Calculated properties

amorphous Si3N4 with surface densities of 4.3 NH2 and 4.3 NH per nm², reaction N-H* + Hf(NMe2)4 → N-Hf(NMe2)3* + HNMe2 (Hf(NMe2)4 = tetrakis(dimethylamido)hafnium) at a full inhibitor layer of 1,2-ethanedithiol (bound by ethanedithiol + NH2* → C2H5S2* + NH3; 3.4 per nm²), less one molecule per cell,, simulation cell cross-section 1.16 nm² by rev-vdW-DF2//r2SCAN+rVV10 (remark: not checked against measurements; its edge-sharing tetrahedra may be unusually reactive; one patch of a glass that a learned potential made; the reference layer relaxed to a lower form; the slab has a lower form) => TS energy relative to separated reactants 1.32 eV, barrier height measured from the adsorbed state 2.12 eV, transition-state destabilization by the inhibitor (positive if raised), inhibited minus uninhibited surface at their respective best sites 1.95 eV, reaction energy with the products still adsorbed, referenced to the separated reactants 0.06 eV, reaction energy between isolated reactants and isolated products 0.29 eV
clean TiN (100) facet, WOCl4 adsorbed on a full inhibitor layer of butanethiol (bound by BuSH → C4H9S* + ½ H2; 5.6 per nm²), simulation cell cross-section 1.78 nm² by r2SCAN+rVV10 (remark: the adsorbed precursor is ionized, so this holds only at about one per cell; the reference layer relaxed to a lower form) => shortest distance from the molecule's O to an inhibitor's H 2.43 Å, height of the precursor W atom above the topmost heavy atom of the undisturbed layer 2.8 Å, sum of the Bader net atomic charges over the adsorbed molecule -0.43 e
pristine Ru(0001), reaction Ru(EtCp)2 → C14H17Ru* + H* (by C-H scission; Ru(EtCp)2 = bis(ethylcyclopentadienyl)ruthenium) at a full inhibitor layer of benzoic acid (bound by PhCOOH → C7H5O2* + ½ H2; 1.9 per nm²), less one molecule per cell,, in-plane cell area 1.57 nm², pressure of the gas 10 Pa by transition-state theory on optB88-vdW//r2SCAN+rVV10 (remark: not checked against measurements; an unconfirmed saddle; the inhibitors move aside, over an unknown barrier; with estimated vibrations) => Arrhenius activation energy of the reaction from the adsorbed state at 250 °C 1.09 eV, log10 of the rate constant from the adsorbed state in s⁻¹ at 250 °C 2.5, decadic logarithm of the reaction probability per incident molecule at 250 °C 0.0
pristine W(110), reaction [C3H2N2]H* + Hf(NMe2)4 → [C3H2N2]Hf(NMe2)3* + HNMe2 (Hf(NMe2)4 = tetrakis(dimethylamido)hafnium) at a full inhibitor layer of imidazole (bound by imidazole → C3H3N2* + ½ H2; 6.1 per nm²), in-plane cell area 1.48 nm², pressure of the gas 10 Pa by transition-state theory on rev-vdW-DF2//r2SCAN+rVV10 (remark: not checked against measurements; with estimated vibrations) => Arrhenius activation energy of the reaction from the adsorbed state at 250 °C 1.32 eV, log10 of the rate constant from the adsorbed state in s⁻¹ at 250 °C -4.2, log10 of the backward rate constant (s⁻¹) at 250 °C 12.6, decadic logarithm of the reaction probability per incident molecule at 250 °C -18.8